Calculated properties

## trinickel aluminide (Ni3Al) (Pm-3m, No. 221), L12, pulled along [100], free to relax laterally and in shear
PBEsol results
E_strain at tensile strain ε = 1%: 0.5 meV per atom
E_strain at tensile strain ε = 2.5%: 3.3 meV per atom
E_strain at tensile strain ε = 5%: 12.9 meV per atom
E_strain at tensile strain ε = 7.5%: 29.3 meV per atom
E_strain at tensile strain ε = 10%: 52.3 meV per atom

## zinc telluride (ZnTe) (F-43m, No. 216), under uniaxial tension along [100], all other stress components relaxed
r²SCAN results
E_strain at tensile strain ε = 15%: 96.3 meV per atom
E_strain at tensile strain ε = 17.5%: 131.2 meV per atom
E_strain at tensile strain ε = 20%: 171.1 meV per atom
E_strain at tensile strain ε = 22.5%: 215.8 meV per atom
E_strain at tensile strain ε = 25%: 264.8 meV per atom
E_strain at tensile strain ε = 27.5%: 317.8 meV per atom

## diindium trioxide (In2O3) (Ia-3, No. 206), bixbyite structure, uniaxial tension along [111], other stresses relaxed
r²SCAN results
E_strain at tensile strain ε = 13.3%: 96.8 meV per atom
E_strain at tensile strain ε = 15%: 115.7 meV per atom
E_strain at tensile strain ε = 17.5%: 142.2 meV per atom

## elemental ruthenium (Ru) (P63/mmc, No. 194), ordered alloy with Ga on 1 of 16 Ru sites, Ru15Ga (P-6m2), uncharged cell, stretched in the [0001] direction with all other strains free to relax
r²SCAN results
remark: run without spin, though a magnetic state lies lower at the highest stress
E_strain at tensile strain ε = 15%: 287.0 meV per atom
E_strain at tensile strain ε = 17.5%: 346.9 meV per atom

## lithium fluoride (LiF) (Fm-3m, No. 225), pure shear stress on the (110) plane in the [1-10] direction
r²SCAN results
remark: past the first instability in r2SCAN
elastic strain energy per atom at a shear strain of 14%: 21.1 meV per atom
elastic strain energy per atom at a shear strain of 17.5%: 31.5 meV per atom
elastic strain energy per atom at a shear strain of 21%: 42.8 meV per atom
elastic strain energy per atom at a shear strain of 24.5%: 54.5 meV per atom
elastic strain energy per atom at a shear strain of 28%: 66.3 meV per atom
elastic strain energy per atom at a shear strain of 31.5%: 77.9 meV per atom

## NbC (Fm-3m), in tension along [111], other stresses relaxed
r²SCAN results
remark: past the first instability in r2SCAN
E_strain at tensile strain ε = 27.5%: 891.7 meV per atom
E_strain at tensile strain ε = 30%: 1017.5 meV per atom
E_strain at tensile strain ε = 32.5%: 1142.7 meV per atom
E_strain at tensile strain ε = 35%: 1265.9 meV per atom
E_strain at tensile strain ε = 37.5%: 1386.5 meV per atom
E_strain at tensile strain ε = 40%: 1501.3 meV per atom

## Zr (P63/mmc), in shear on (0001) along [2-1-10], other stresses relaxed
r²SCAN results
elastic strain energy per atom at a shear strain of 17.5%: 60.0 meV per atom
elastic strain energy per atom at a shear strain of 19.2%: 69.4 meV per atom
elastic strain energy per atom at a shear strain of 21%: 78.3 meV per atom

## Y2O3 (Ia-3), bixbyite-type structure, in tension along [100], other stresses relaxed
r²SCAN results
E_strain at tensile strain ε = 15%: 173.8 meV per atom
E_strain at tensile strain ε = 17.5%: 238.3 meV per atom

## vanadium aluminium carbide (V2AlC) (P63/mmc, No. 194), MAX phase, shear system (0001)[1-100], all other stress components held at zero
r²SCAN results
elastic strain energy per atom at a shear strain of 1.4%: 1.1 meV per atom
elastic strain energy per atom at a shear strain of 3.5%: 7.2 meV per atom
elastic strain energy per atom at a shear strain of 7%: 27.9 meV per atom
elastic strain energy per atom at a shear strain of 8.8%: 42.6 meV per atom
elastic strain energy per atom at a shear strain of 10.5%: 59.6 meV per atom
elastic strain energy per atom at a shear strain of 12.2%: 78.0 meV per atom

## InP (P63mc), wurtzite structure, in shear on (0001) along [1-100], other stresses relaxed
r²SCAN results
elastic strain energy per atom at a shear strain of 1.4%: 0.4 meV per atom
elastic strain energy per atom at a shear strain of 3.5%: 2.8 meV per atom
elastic strain energy per atom at a shear strain of 7%: 11.0 meV per atom
elastic strain energy per atom at a shear strain of 10.5%: 24.5 meV per atom
elastic strain energy per atom at a shear strain of 14%: 42.9 meV per atom
elastic strain energy per atom at a shear strain of 17.5%: 65.8 meV per atom

## Ge (Fd-3m), ordered alloy with Be on 1 of 16 Ge sites, neutral Ge15Be cell of symmetry R3m, in tension along [111], other stresses relaxed
r²SCAN results
E_strain at tensile strain ε = 15%: 156.7 meV per atom
E_strain at tensile strain ε = 17.5%: 205.1 meV per atom
E_strain at tensile strain ε = 20%: 256.3 meV per atom
E_strain at tensile strain ε = 21.1%: 279.2 meV per atom
E_strain at tensile strain ε = 22.5%: 308.3 meV per atom
E_strain at tensile strain ε = 25%: 339.3 meV per atom

## elemental silicon (Si) (P63/mmc, No. 194), hexagonal-diamond structure, in shear on (0001) along [2-1-10], other stresses relaxed
r²SCAN results
elastic strain energy per atom at a shear strain of 21%: 142.4 meV per atom
elastic strain energy per atom at a shear strain of 24.5%: 186.5 meV per atom
elastic strain energy per atom at a shear strain of 28%: 231.5 meV per atom
elastic strain energy per atom at a shear strain of 31.5%: 274.7 meV per atom

## Co (P63/mmc), in shear on (10-10) along [-12-10], other stresses relaxed
PBEsol results
elastic strain energy per atom at a shear strain of 1.4%: 0.7 meV per atom
elastic strain energy per atom at a shear strain of 3.5%: 4.4 meV per atom
elastic strain energy per atom at a shear strain of 7%: 16.8 meV per atom
elastic strain energy per atom at a shear strain of 10.5%: 35.3 meV per atom
elastic strain energy per atom at a shear strain of 12.2%: 45.8 meV per atom
elastic strain energy per atom at a shear strain of 14%: 56.4 meV per atom

## vanadium(III) nitride (VN) (Fm-3m, No. 225), under uniaxial tension along [111], all other stress components relaxed
r²SCAN results
remark: in r2SCAN the structure is unstable, or nearly so, even before it's strained
E_strain at tensile strain ε = 1%: 1.0 meV per atom
E_strain at tensile strain ε = 2.5%: 6.3 meV per atom
E_strain at tensile strain ε = 5%: 23.8 meV per atom
E_strain at tensile strain ε = 7.5%: 50.8 meV per atom
E_strain at tensile strain ε = 10%: 85.4 meV per atom
E_strain at tensile strain ε = 12.5%: 126.8 meV per atom

## titanium trialuminide (TiAl3) (I4/mmm, No. 139), D022 structure, [100] tensile loading, all other stress components relaxed to zero
r²SCAN results
E_strain at tensile strain ε = 13.1%: 125.8 meV per atom
E_strain at tensile strain ε = 13.8%: 131.5 meV per atom
E_strain at tensile strain ε = 15%: 140.1 meV per atom

## titanium(IV) oxide (TiO2) (P42/mnm, No. 136), rutile-type, (010)[001] shear, all other stress components relaxed
r²SCAN results
remark: past the first instability in r2SCAN
elastic strain energy per atom at a shear strain of 38.5%: 504.5 meV per atom

## copper dialuminide (CuAl2) (I4/mcm, No. 140), C16 structure, (110)[1-11] shear, all other stress components relaxed
r²SCAN results
elastic strain energy per atom at a shear strain of 18.4%: 62.5 meV per atom
elastic strain energy per atom at a shear strain of 19.2%: 67.9 meV per atom
elastic strain energy per atom at a shear strain of 21%: 78.4 meV per atom
elastic strain energy per atom at a shear strain of 22.8%: 88.7 meV per atom
elastic strain energy per atom at a shear strain of 24.5%: 99.1 meV per atom

## MoSi2 (P6222), C40 structure, in tension along [0001], other stresses relaxed
r²SCAN results
remark: treated as a metal, though r2SCAN gives it a small gap; past the first instability in r2SCAN
E_strain at tensile strain ε = 15%: 231.2 meV per atom
E_strain at tensile strain ε = 17.5%: 294.4 meV per atom
E_strain at tensile strain ε = 20%: 360.9 meV per atom
E_strain at tensile strain ε = 22.5%: 429.8 meV per atom
E_strain at tensile strain ε = 25%: 500.0 meV per atom
E_strain at tensile strain ε = 27.5%: 570.8 meV per atom

## Mo (Im-3m), ordered alloy with As on 1 of 16 Mo sites, neutral Mo15As cell of symmetry Pm-3m, in tension along [100], other stresses relaxed
r²SCAN results
E_strain at tensile strain ε = 13.4%: 196.2 meV per atom
E_strain at tensile strain ε = 15%: 231.3 meV per atom
E_strain at tensile strain ε = 17.5%: 281.0 meV per atom

## carborundum (SiC) (P63mc, No. 186), hexagonal wurtzite, tensile loading parallel to [2-1-10], cell otherwise free to deform
r²SCAN results
E_strain at tensile strain ε = 30%: 812.7 meV per atom
E_strain at tensile strain ε = 32.5%: 902.5 meV per atom
E_strain at tensile strain ε = 35%: 989.9 meV per atom

## CoAl (Pm-3m), in uniaxial strain normal to (110), lateral lattice held
r²SCAN results
remark: run without spin, though a magnetic state lies lower at the highest stress; past the first instability in r2SCAN
E_strain at tensile strain ε = 15%: 224.9 meV per atom
E_strain at tensile strain ε = 18%: 302.0 meV per atom
E_strain at tensile strain ε = 21%: 382.9 meV per atom
E_strain at tensile strain ε = 24%: 465.4 meV per atom
E_strain at tensile strain ε = 27%: 548.1 meV per atom
E_strain at tensile strain ε = 30%: 629.6 meV per atom

## tantalum(III) nitride (TaN) (P-6m2, No. 187), WC-type phase, stretched in the [2-1-13] direction under uniaxial stress conditions
r²SCAN results
E_strain at tensile strain ε = 1%: 2.0 meV per atom
E_strain at tensile strain ε = 2.5%: 12.0 meV per atom
E_strain at tensile strain ε = 5%: 44.9 meV per atom
E_strain at tensile strain ε = 7.5%: 94.2 meV per atom
E_strain at tensile strain ε = 10%: 155.7 meV per atom
E_strain at tensile strain ε = 12.5%: 225.5 meV per atom

## GeTe (R3m), polar rhombohedral structure, in uniaxial strain normal to (0001), lateral lattice held
r²SCAN results
E_strain at tensile strain ε = 15%: 32.4 meV per atom
E_strain at tensile strain ε = 18%: 41.6 meV per atom
E_strain at tensile strain ε = 21%: 50.6 meV per atom
E_strain at tensile strain ε = 24%: 59.5 meV per atom

## aluminium nitride (AlN) (F-43m, No. 216), under uniaxial tension along [111], all other stress components relaxed
r²SCAN results
E_strain at tensile strain ε = 15%: 262.9 meV per atom
E_strain at tensile strain ε = 16.2%: 297.1 meV per atom
E_strain at tensile strain ε = 17.5%: 330.2 meV per atom

## ruthenium monosilicide (RuSi) (Pm-3m, No. 221), isotropic in-plane tensile strain, (100) orientation, out-of-plane lattice spacing optimized
r²SCAN results
remark: past the first instability in r2SCAN
strain energy at 8% biaxial strain: 248.2 meV per atom
strain energy at 10% biaxial strain: 367.8 meV per atom
strain energy at 12% biaxial strain: 501.2 meV per atom
strain energy at 14% biaxial strain: 642.6 meV per atom
strain energy at 16% biaxial strain: 783.4 meV per atom

## potassium metatantalate (KTaO3) (Pm-3m, No. 221), cubic perovskite structure, stretched along [110] with the remaining stresses relaxed to zero
r²SCAN results
remark: run without spin, though a magnetic state lies lower at the highest stress; past the first instability in r2SCAN
E_strain at tensile strain ε = 30%: 800.6 meV per atom
E_strain at tensile strain ε = 32.5%: 911.7 meV per atom
E_strain at tensile strain ε = 35%: 1025.1 meV per atom
E_strain at tensile strain ε = 37.5%: 1139.7 meV per atom
E_strain at tensile strain ε = 40%: 1254.1 meV per atom
E_strain at tensile strain ε = 42.5%: 1367.6 meV per atom

## titanium monoaluminide (TiAl) (P4/mmm, No. 123), L1₀, uniaxial tension along [101], other stresses relaxed
r²SCAN results
remark: run without spin, though a magnetic state lies lower at the highest stress
E_strain at tensile strain ε = 13.8%: 122.6 meV per atom
E_strain at tensile strain ε = 15%: 139.2 meV per atom
E_strain at tensile strain ε = 17.5%: 170.1 meV per atom

## CuZn (Pm-3m, No. 221), pure shear stress on the (110) plane in the [1-11] direction
r²SCAN results
elastic strain energy per atom at a shear strain of 1.4%: 0.1 meV per atom
elastic strain energy per atom at a shear strain of 3.5%: 0.6 meV per atom
elastic strain energy per atom at a shear strain of 4.4%: 1.0 meV per atom
elastic strain energy per atom at a shear strain of 5.2%: 1.5 meV per atom
elastic strain energy per atom at a shear strain of 5.7%: 1.7 meV per atom
elastic strain energy per atom at a shear strain of 6.1%: 1.9 meV per atom

## gallium monoarsenide (GaAs) (F-43m, No. 216), ordered alloy with Cd on 1 of 8 Ga sites, Ga7CdAs8 (F-43m), uncharged cell, pure shear stress on (111) along [11-2], other stresses zero
r²SCAN results
elastic strain energy per atom at a shear strain of 21%: 74.9 meV per atom
elastic strain energy per atom at a shear strain of 24.5%: 99.4 meV per atom
elastic strain energy per atom at a shear strain of 28%: 125.9 meV per atom
elastic strain energy per atom at a shear strain of 31.5%: 154.0 meV per atom
elastic strain energy per atom at a shear strain of 35%: 183.2 meV per atom
elastic strain energy per atom at a shear strain of 38.5%: 212.6 meV per atom

## gallium mononitride (GaN) (P63mc, No. 186), ordered alloy with Sc on 1 of 4 Ga sites, B4 (wurtzite) lattice, electrically neutral P3m1 cell of Ga3ScN4, layered ordering with all-Sc (0001) planes, [-12-10] shear deformation on (10-10), all other stresses held at zero
r²SCAN results
remark: a metastable form, as the cell has a lower one with no load
elastic strain energy per atom at a shear strain of 1.4%: 0.7 meV per atom
elastic strain energy per atom at a shear strain of 3.5%: 4.4 meV per atom
elastic strain energy per atom at a shear strain of 7%: 17.3 meV per atom
elastic strain energy per atom at a shear strain of 10.5%: 37.9 meV per atom
elastic strain energy per atom at a shear strain of 14%: 65.1 meV per atom
elastic strain energy per atom at a shear strain of 17.5%: 97.3 meV per atom

## wolfram (W) (Im-3m, No. 229), ordered alloy with Sc on 1 of 16 W sites, charge-neutral W15Sc cell with Pm-3m symmetry, uniaxial tensile loading along [100], all other stress components relaxed to zero
r²SCAN results
E_strain at tensile strain ε = 1%: 1.9 meV per atom
E_strain at tensile strain ε = 2.5%: 11.6 meV per atom
E_strain at tensile strain ε = 5%: 44.1 meV per atom
E_strain at tensile strain ε = 7.5%: 92.7 meV per atom
E_strain at tensile strain ε = 10%: 151.9 meV per atom
E_strain at tensile strain ε = 12.5%: 218.7 meV per atom

## zirconium(IV) oxide (ZrO2) (P42/nmc, No. 137), tetragonal structure, uniaxial tension along [110], other stresses relaxed
r²SCAN results
remark: past the first instability in r2SCAN
E_strain at tensile strain ε = 5%: 36.0 meV per atom
E_strain at tensile strain ε = 7.5%: 78.6 meV per atom
E_strain at tensile strain ε = 10%: 136.0 meV per atom
E_strain at tensile strain ε = 12.5%: 206.5 meV per atom
E_strain at tensile strain ε = 15%: 289.3 meV per atom
E_strain at tensile strain ε = 17.5%: 383.3 meV per atom